formula	space group	system	method	remark	result
AlCr4	#166	temperature: 300	Boltzmann equation in the hybrid HSE06	without scattering by spins	HSE06-BTE ⟨κl⟩ at room temperature 40.47 W m⁻¹ K⁻¹; lowest principal lattice thermal conductivity (LTC) at room temperature from an HSE06 phonon BTE calculation 39.87 W m⁻¹ K⁻¹; max-to-min anisotropy ratio of the phonon thermal conductivity at room temperature from HSE06 BTE calculations 1.02
AlAgSeS	#9	-	HSE06	-	ΔEf -0.83 eV/atom
BiPbBaTlAsF5	#31	-	rev-vdW-DF2	-	net magnetic moment μ 0.00 μB/atom
Cu2BaGeTe4	#152	temperature: 600, bands: hse06, carriers: electrons, doping: 19	r2SCAN's bands fitted to HSE06's (with spin-orbit coupling)	-	E_CBM − E_VBM of the bands used (HSE06+SOC) 0.70 eV
Y3O4Br	Cmcm	-	r2SCAN	-	density 5.39 g cm⁻³; formation energy with respect to competing phases 47 meV/atom; cohesive energy (E_coh) 6.72 eV/atom
Rh5Ge3	#55	-	r2SCAN	-	mean atomic volume 14.2 A^3/atom
HgS	C2/c	temperature: 900, bands: hse06, carriers: electrons, doping: 19	perturbation theory (r2SCAN)	-	electronic contribution to the dielectric constant as entered in AMSET 7.2
Sc3Ga2Al6Ge	C2/m	-	r2SCAN	-	modulus of elasticity in shear 51 GPa; Young's modulus E 129 GPa
CrRbN2	#227	spin-orbit: if heavy	r2SCAN	-	r2SCAN logarithmically averaged phonon energy ħω_log, with the spin-orbit coupling correction if any 27.4 meV; clean-limit λL (r2SCAN, SOC-corrected where applicable) 72 nm; ξ_clean (r²SCAN, incl. spin-orbit coupling correction, if any) 136 nm; relative spread of the superconducting gap over the Fermi surface (r2SCAN, with any SOC correction) 32 %; product λ⟨ω²⟩ of EPC constant and mean square phonon frequency in r2SCAN, with any SOC correction 1341 meV²
OsAl2	I4/mmm	(110) surface	r2SCAN	-	surface energy 2.18 J/m2
PrSrIO6	#163	-	r2SCAN0	-	density 5.37 g cm⁻³; formation energy with respect to competing phases 73 meV/atom
Pa2MgO6	#15	element: Mg	harmonic phonons in HSE06 (as a correction to r2SCAN's)	-	lowest zone-center optical phonon frequency (HSE06, imaginary shown as negative) -97 1/cm; HSE06 highest zone-center phonon frequency without the non-analytical correction 700 1/cm; HSE06-calculated lowest vibrational frequency among modes that double the unit cell (negative for an unstable mode) -120 1/cm; largest imaginary phonon frequency (HSE06, given as negative, 0 if none) -120 1/cm; HSE06 maximum phonon frequency ω_max 710 1/cm
Ta2PbO6	#6	-	r2SCAN	-	density 8.79 g cm⁻³; formation energy with respect to competing phases 20 meV/atom; cohesive energy (E_coh) 6.72 eV/atom
CaZnF4	I41/a	-	r2SCAN	-	computed smallest valence-to-conduction band separation at the same k-point 6.05 eV
ZrTe2O6	#205	-	r2SCAN+rVV10	-	mean atomic volume 18.8 A^3/atom
PdAgO3	#65	-	r2SCAN	-	mean atomic volume 11.8 A^3/atom